Simulation summary

crystal & symmetry & functional & result \\
\hline
ZrMn6Fe6 & Cm & DFT-r2SCAN & elastic constant (C11) 206 GPa; elastic constant (C12) 58.7 GPa; elastic constant (C13) 75.3 GPa; elastic constant (C22) 245 GPa; elastic constant (C23) 47.0 GPa; elastic constant (C33) 210 GPa \\
Ti$_2$I$_3$Br$_3$ & #6 & r²SCAN+U+rVV10 & net moment 0.00 μB/atom \\